First-principles data

## GaAs in F-43m, Sb on As's site at the As core of the 30° Shockley partial, Burgers vector 1/6⟨112⟩, line along ⟨110⟩, glide plane (111), core structure: glide set, with its core atoms paired along the line, one defect per 16.0 Å of line
HSE06 on r²SCAN geometries results
remark: not checked against measurements
most stable charge state (at the core, Fermi level at mid-gap): 0.00 e
most stable charge state (in the bulk, Fermi level at mid-gap): 0.00 e

## AlAs in F-43m, Si on As's site at the Al core of the 90° Shockley partial, Burgers vector 1/6⟨112⟩, line along ⟨110⟩, glide plane (111), core structure: glide set, with the double-period reconstruction, one defect per 16.1 Å of line
HSE06 on r²SCAN geometries results
remark: not checked against measurements
most stable charge state (at the core, Fermi level at mid-gap): 1 e
most stable charge state (in the bulk, Fermi level at mid-gap): -1 e
transition level above the bulk valence band (0/-1, in the bulk): 0.29 eV

## SiC in #216, Be substituting for Si at the Si core of a 90° Shockley partial, Burgers vector 1/6⟨112⟩, line along ⟨110⟩, glide plane (111), core structure: glide set, with the double-period reconstruction, one defect per 12.3 Å of line
HSE06 on r²SCAN geometries results
remark: not checked against measurements
most stable charge state (at the core, Fermi level at mid-gap): 0.00 e
most stable charge state (in the bulk, Fermi level at mid-gap): -1 e
transition level above the bulk valence band (+2/+1, at the core): 0.91 eV
transition level above the bulk valence band (+1/0, at the core): 0.92 eV
transition level above the bulk valence band (0/-1, in the bulk): 0.25 eV
transition level above the bulk valence band (-1/-2, in the bulk): 1.24 eV

## extra yttrium atom in phosphosilicate glass with a 1:8 P-to-Si ratio, EF at midgap
DD-PBE0 on r²SCAN geometries results
remark: not checked against measurements; the glass is a bond-switching model
most stable charge state: 1 e

## Si in #227, interstitial Mg in the core of the full 60° dislocation, Burgers vector 1/2⟨110⟩, line along ⟨110⟩, glide plane (111), core structure: glide set, with a 5/7 ring and its core atoms paired along the line, one defect per 15.4 Å of line
HSE06 on r²SCAN geometries results
remark: not checked against measurements
most stable charge state (at the core, Fermi level at mid-gap): 0.00 e
most stable charge state (in the bulk, Fermi level at mid-gap): 2 e
transition level above the bulk valence band (+2/+1, at the core): 0.38 eV
transition level above the bulk valence band (+1/0, at the core): 0.46 eV
transition level above the bulk valence band (+2/+1, in the bulk): 0.92 eV

## InP in F-43m, Ge on In's site at the In core of the 90° Shockley partial, Burgers vector 1/6⟨112⟩, line along ⟨110⟩, glide plane (111), core structure: glide set, with the double-period reconstruction, one defect per 16.7 Å of line
HSE06 on r²SCAN geometries results
remark: not checked against measurements
most stable charge state (at the core, Fermi level 64% of the way up the gap): 1 e
most stable charge state (in the bulk, Fermi level 64% of the way up the gap): 1 e